Computed values

the +2 charge state of the peroxide created when holes self-trap in amorphous InGaZnO$_{4}$ with its density lowered to 5.53 g/cm³ (localized within a few Å of an O site at the valence band maximum, originally coordinated by one Ga (1.83 Å) and two Zn (1.90, 1.91 Å)) was studied in DD-PBE0 (remark: a learned potential made the glass; not checked against measurements, and a related check on crystals missed; a single hole may be bound too weakly; one site in one model), where its effective correlation energy U equals -0.42 eV.

Within HSE06 hybrid DFT, an O vacancy near where SiO$_{2}$ meets the (1-100) face of 4H-SiC (distance to interface 2 = 4.6 Å, in a-SiO$_{2}$, Si coordination number 2) (remark: one site in one model; not converged with the cell's size; this method missed its lab check) is found to have an effective correlation energy U (charge +1) of 0.39 eV.